Simulation summary

formula; symmetry; system; method; remark; result
amorphous In-Ga-Zn oxide (In:Ga:Zn = 3:2:1); -; "O atom (bonded to 2 Ga and 1 Zn; to 1 In, 2 Ga and 1 Zn without the defect; 2.57 Å from the defect) at interstitial H (charge -1; as a hydroxyl; nearest metals Zn at 2.4 Å, Ga at 2.4 Å, Ga at 2.5 Å, Ga at 2.7 Å and In at 2.9 Å)"; HSE06 on r2SCAN geometries; "such values missed their lab check; a learned potential made the glass; metals trap two of the electrons, and in HSE06 such forms are almost never as stable as charge +1; includes a lasting rearrangement of the glass"; nuclear quadrupole coupling constant C_Q of ¹⁷O 4.33 MHz
bare β-Ga2O3(010); -; ordered monolayer of the thiol C12H26S (R-SH → RS* + H*, R = dodecyl, H* on a surface anion), 4.37 molecules per nm², 3 per cell; r2SCAN+rVV10 on rev-vdW-DF2 geometries; "this kind of calculation missed its lab check; such changes were mostly too negative; includes a rearrangement of the surface"; ΔWF upon coating (vacuum-level offset, band bending not included) -2.11 eV
gaseous Zr(OEt)4; -; name: tetraethoxozirconium; G0W0@ωB97X-D3(BJ)//ωB97X-D3(BJ); not checked against measurements; "ionization energy of occupied level 7, counted from the highest, degenerate levels grouped 14.1 eV; ionization energy of occupied level 8, counted from the highest, degenerate levels grouped 15.4 eV; ionization energy of occupied level 9, counted from the highest, degenerate levels grouped 15.7 eV; ionization energy of occupied level 10, counted from the highest, degenerate levels grouped 15.7 eV; ionization energy of occupied level 11, counted from the highest, degenerate levels grouped 15.9 eV; ionization energy of occupied level 12, counted from the highest, degenerate levels grouped 20.0 eV"
cubic NbC (niobium(IV) carbide); Fm-3m; Rh diffusion by exchange with a vacancy, occupying the Nb lattice site, associated with a missing Nb atom; optB86b-vdW on r2SCAN geometries; "not checked against measurements; activation energies built on it missed their lab check"; "activation energy for migration in three dimensions 4.45 eV; maximum saddle-point energy of the dopant-moving jumps, with the lowest dopant–vacancy pair as zero 2.23 eV"
the reaction Al(CH3)2* + NiCl2* → Al(CH3)2Cl* + NiCl* on Al-terminated NiAl(100); -; -; harmonic transition-state theory on rev-vdW-DF2; "this method missed its lab check on barriers; close to its periodic image, so may depend on the cell's size; further bonds break past the saddle"; "base-10 logarithm of the per-site forward rate constant in s⁻¹ at 200 °C and unit coverages 7.9; base-10 logarithm of the per-site forward rate constant in s⁻¹ at 300 °C and unit coverages 8.7; base-10 logarithm of the per-site forward rate constant in s⁻¹ at 400 °C and unit coverages 9.3; lg(k_rev/s⁻¹) at 300 °C, site-normalised, unit coverages 9.1"
adsorbate-free rutile-type SnO₂(110); -; reaction Sn* + CH3SH(g) → Sn(SCH3)* + H* (on O) at a top Sn atom (originally bonded to 5 O), simulation cell with a 1.29 nm² cross-section parallel to the surface; rev-vdW-DF2//r2SCAN+rVV10; "not checked against measurements; sensitive to the slab's thickness"; reaction energy of the ligand's uptake -2.01 eV
LaAlO₃ glass; -; reaction Al-O + NH3 → Al-NH2 + H-O of one molecule with one Al-O bond, minimum from a search over such bonds; r2SCAN on r2SCAN+rVV10 geometries; "the same calculation in r2SCAN+rVV10 missed its lab check on reaction energies; a learned potential made the glass; the search is unsure in glasses with a metal"; ΔrE relative to the infinitely separated molecule and glass, negative if exoergic 0.20 eV
unmodified nickel (111); -; ordered monolayer of the amine C4H11N (R-NH2 → RNH2*, R = butyl), 3.85 × 10¹⁴ molecules/cm², 1 per cell; r2SCAN+rVV10 on rev-vdW-DF2 geometries; not checked against measurements; "reaction energy per molecule relative to the uncoated surface and gas-phase molecules (negative = favorable) -1.21 eV; work function of the bare surface 5.01 eV"
amorphous SiOCN with 11% H (modelled as Si40O40N18C10H14); -; reaction Si-C + H2S → Si-SH + H-C of one molecule with one Si-C bond, mean over 3 typical bonds; r2SCAN on r2SCAN+rVV10 geometries; "the same calculation in r2SCAN+rVV10 missed its lab check on reaction energies; the glass is a bond-switching model; many such bonds gave no path"; ΔrE relative to the infinitely separated molecule and glass, negative if exoergic 1.04 eV
Si(110) surface with all other sites capped by H; -; band of the Si-H stretch of SiH bonded to three Si (one mode per cell) at the reacting site after the step Si2H6(g) → SiH3* + SiH3* (at two bonded surface atoms (bare Si and bare Ge)), cell covering 1.3 square nanometres; rev-vdW-DF2; the product may have lower forms; harmonic wavenumber 2096 cm-1
4H-carborundum; P6₃mc; vanadium at the Si position neighboring As at the Si position, 4H polytype, charge 0, spin 1, on the hexagonal site of Si and the quasi-cubic site of Si, about Cs symmetry, nucleus: Si with 4 C at 1.85 to 1.91 Å, 3.01 Å from the atom with the most spin; r2SCAN on HSE06 geometries; -; Voronoi spin population of the atom 0.010 electrons
wurtzite GaN; P63mc; As on N's site next to Sc on Ga's site, charge +2, spin 1, about Cs symmetry, nucleus: Ga with 3 N at 1.89 to 1.91 Å and 1 As at 2.41 Å, 2.41 Å from the atom with the most spin, mean of 2 alike; r2SCAN on HSE06 geometries; -; "e²qQ/h for ⁶⁹Ga 46.7 MHz; Voronoi spin population of the atom 0.055 electrons"
alpha-quartz silicon dioxide; -; Tc at the Si position, charge +1, spin 1, about C2 symmetry, nucleus: Si with 4 O at 1.59 to 1.67 Å, 3.21 Å from the atom with the most spin, mean of 2 alike; r2SCAN on HSE06 geometries; the isotropic part lacks core polarization; "²⁹Si Fermi contact term -8.57 MHz; ²⁹Si anisotropic HFCC A_aniso (A∥ = A_iso + 2A_aniso) -1.07 MHz"
gas-phase TS for protolytic formation of WO(CH₃O)₃F from WO(CH₃O)₂F₂ and CH₃OH with release of HF; -; S = 0 pathway; ωB97X-D3(BJ); -; "length of the developing hydrogen–fluorine bond 1.14 Å; Mayer bond index for the forming H-F bond 0.51"
EtOH adsorbed on amorphous Si3N4 with 4.3 F and 4.3 NH per nm²; -; coverage 0.86 per nm², intact; rev-vdW-DF2//r2SCAN+rVV10; "not checked against measurements; one small patch, and a learned potential made the glass; the surface is metastable, as it has a lower form"; E_ads (negative for stable adsorption) -0.67 eV
anatase TiO2 with 1 Zn for Ti and 2 Sb for Ti in 16 formula units; -; lowest arrangement found, stress-free, space group C2, the ideal anatase cell's axes a ≤ b; DFT (PBEsol); the same calculation in r2SCAN+rVV10 missed its lab check; "soft-mode frequency along the a axis 243 cm-1; soft-mode frequency (E ∥ b) 243 cm-1; polar soft-mode frequency ωSM along c 306 cm-1; a-axis soft-mode contribution normalized to the a-axis ionic dielectric constant 0.19; Δε_soft/ε_ion along b 0.19; fractional soft-mode contribution to ε_ion along c 0.11"
RhSi; Pnma; dissolved Cu, rich limits set by the pure elements or spontaneous vacancies, ignoring other compounds; optB86b-vdW on r2SCAN geometries; "the same calculation in r2SCAN missed its lab check; this route is in doubt"; "equilibrium activation energy for diffusion by the Rh vacancy mechanism, relative to its most stable site (Rh-rich limit) 5.92 eV; equilibrium activation energy for diffusion by the Rh vacancy mechanism, relative to its most stable site (Si-rich limit) 3.63 eV"
Li-doped polar orthorhombic HfO₂ (Pca2₁) with Li on 6.25% of cation sites and charge-compensating vacancies on 4.69% of O sites; -; stress-free, Hf₃₀Li₂O₆₁ SQS supercell, one configuration; r2SCAN meta-GGA; not checked against measurements; "lattice parameter a 5.216 Å; b 5.037 Å; c lattice parameter 5.087 Å"
H* on Rh(211) with 10.1 pre-adsorbed H* per nm²; -; 1.78 nm² of surface per periodic cell; r2SCAN+rVV10//rev-vdW-DF2; "the same calculation in rev-vdW-DF2 missed its lab check on clean surfaces; the slab's lower magnetic state isn't used; the clean surface's cell may differ in width"; coverage-induced change in adsorption energy from the clean surface (positive if weaker) 0.19 eV
bixbyite In2O3; Ia-3; Ti on In's site next to interstitial O, charge +2, spin 1/2, on the In site with 6 O at a mean 2.19 Å, about C1 symmetry, nucleus: Ti with 7 O at 1.91 to 2.13 Å, part of the defect, 2.13 Å from the atom with the most spin; r2SCAN on HSE06 geometries; -; Voronoi spin population of the atom -0.020 electrons
amorphous HfO2 with 6.7 OH per nm²; -; Se atom (bonded to 2 H, and to Hf of the surface) of intact adsorbed H2Se, coverage 0.84 per nm²; PBEsol ΔSCF on r2SCAN+rVV10 geometries; "its lab check passed, but had no case like this; one small patch, and a learned potential made the glass; its calibration, in a metal, may not carry over"; Se 3d5/2 core-level binding energy (CLBE, from the surface's pre-adsorption vacuum level, aligned to one measured peak) 60.63 eV
non-crystalline In-Ga oxide of metal composition In:Ga = 2:1; -; O atom (bonded to 4 In at 2.15 to 2.32 Å), quenched structure 4, no defects; r2SCAN with semicore states; "such values missed their lab check; a learned potential made the glass"; nuclear quadrupole coupling constant C_Q of ¹⁷O -1.69 MHz
the reaction AlH(CH3)Cl* → AlH(CH3)* + Cl* on Al-terminated Ni2Al3(10-11); -; -; harmonic transition-state theory on RPBE//rev-vdW-DF2; an earlier saddle may be higher; "log10 of the forward rate constant in s⁻¹ at 200 °C 9.9; log10 of the forward rate constant in s⁻¹ at 300 °C 10.4; log10 of the forward rate constant in s⁻¹ at 400 °C 10.8; lg(k_rev/s⁻¹) at 300 °C, site-normalised, unit coverages 8.0; common logarithm of the reaction probability per molecule striking the surface from the gas at 300 °C 0.0"
amorphous In-Ga-Zn-O (In:Ga:Zn = 2:3:1); -; O atom (neighbours Ga at 1.81 Å (which has 4 O), Ga at 1.97 Å (6 O), In at 2.16 Å (6 O)), quenched structure 4, no defects; LAK ΔSCF on r2SCAN geometries; "not checked against measurements; a learned potential made the glass"; O 1s core-level binding energy shift relative to the O average in the defect-free film -0.47 eV
hexagonal CdSe (cadmium(II) selenide); P6₃mc; substitutional Ga solute on the Cd site at the (0001) deformation fault (I2), defect charge of +1; r2SCAN (VASP); "not checked against measurements; uncertain by about 0.01 eV from the potential step across the fault"; "dopant segregation energy at the site closest to the fault plane, taken from the side of the polar fault with the lower dopant energy, negative values meaning segregation is favored 0.019 eV; minimum segregation energy over sites near the planar fault, for the side of the polar fault on which the defect has the lower energy, negative if bound to the fault -0.005 eV"
transition state for B penetration into the Nb(110) surface; -; 1.6 B atoms per nm², between the lowest-energy site up to 2.15 Å below the surface and the lowest-energy site 2.15–4.3 Å below it; rev-vdW-DF2; -; "wavenumber ν̃ of the lower of two localised B modes across the path in a static lattice 638 cm-1; B vibrational frequency (higher of two transverse modes, frozen lattice) 669 cm-1"
orthorhombic lead zirconium oxide; -; Ag at the Zr position; r2SCAN meta-GGA; this charge state isn't settled; Bader charge of the Ag atom in charge state -1 1.22 e
zincite (zinc(II) oxide); -; vacancy–Cu defect pair (V_Zn–Cu_Zn), total magnetic moment 4 μB for q = +1 and 3 μB for q = 0; HISS; the spin is unsure; "mass-weighted lattice relaxation ΔQ between the +1 and 0 charge states 2.96 amu^½ Å; ΔR_max between charge states +1 and 0 0.21 Å"
the reaction Ru(CH3NC(CH3)NCH2)* → Ru* + CH3NC(CH3)NCH2* on Al/Ru-terminated RuAl(110); -; -; optB88-vdW//rev-vdW-DF2; this method puts whole depositions too far uphill; reaction energy at infinite separation of the adsorbed species 0.10 eV
Si_N defect near the interface of Si₃N₄ with the polar faces of GaN; -; depth 3.9 Å in the GaN, Ga-polar (0001) face against Si₃N₄, interface 1; HISS; "one site in one model; includes a wider rearrangement of the stack; the same calculation in HSE06 missed its lab check"; "ε(+3/+2) − E_VBM, GaN 2.69 eV; ε(+2/-1) − E_VBM, GaN 2.63 eV"
c-boron nitride; -; H–H defect pair (Hᵢ–Hᵢ), charge +1, spin 1/2, about C3v symmetry, nucleus: N with 4 B at 1.56 to 1.61 Å and 1 H at 1.68 Å, 1.68 Å from the atom with the most spin, mean of 3 alike; HSE06 hybrid DFT; this charge is never the stable one; p-orbital spin population in the atom's PAW sphere 0.045 electrons
CCHCH₂CHCCHCHCO on Pt(111); -; -; rev-vdW-DF2; -; "Bader charge on the adsorbate (net) -0.26 e; work function change upon adsorption at one adsorbate per 1.29 nm² -0.85 eV; highest-frequency harmonic mode of the adsorbate 3030 cm-1"